DFT results

Calculations on kotulskite (PdTe) in P63/mmc with r2SCAN yield a density of states within about 0.4 eV of the Fermi energy of 0.492 states/eV per atom. With r2SCAN, we obtain for NbW3Ni4Ge4 in Pm a density of states within about 0.4 eV of the Fermi energy of 0.433 states/eV per atom. With r2SCAN, we obtain for a tantalum substitutional on zirconium in Al₃FeZr₂ in R3̄m (site fraction 1/8) a density of states within about 0.4 eV of the Fermi energy of 0.697 states/eV per atom, a DOS spin polarization near EF of 3.41 %, a net magnetic moment of the simulation cell (spin only) of 7.677 Bohr magnetons and a max. atomic spin moment ms of 2.643 Bohr magnetons. Calculations on a neutral native carbon interstitial in Ga₂Hf₈C₃N₃ in P3̄m1 (48-atom supercell) with r2SCAN+D3(BJ)-ATM yield a density of states within about 0.4 eV of the Fermi energy of 0.273 states/eV per atom. Calculations on neutral rhodium on the ruthenium site in Al₃Rh₂Ru in P4/mmm (24-atom supercell) with TPSS yield a density of states within about 0.4 eV of the Fermi energy of 0.233 states/eV per atom. Calculations on a chlorine substitutional on sulfur in ordered Hf₂Se₀.₅S₀.₅ in P6̄m2 (site fraction 1/4) with MS-PBEl yield a density of states within about 0.4 eV of the Fermi energy of 0.525 states/eV per atom. With WC, we obtain for a tantalum substitutional on titanium in Cr₂Ti in Fd3̄m (site fraction 1/8) a density of states within about 0.4 eV of the Fermi energy of 0.648 states/eV per atom. With r2SCAN, we obtain for Cu₂PS₄ in I4̄2m a density of states within about 0.4 eV of the Fermi energy of 0.691 states/eV per atom.